Calculated properties

r²SCAN run on Zn2MnWN4 (I-42m, No. 121) finished: modulus of elasticity in shear = 60.2 GPa, Young's modulus of elasticity = 160 GPa, transverse contraction ratio = 0.33, density ρ = 7.14 g/cm3, bulk modulus B = 153 GPa, elastic anisotropy (universal index) = 0.52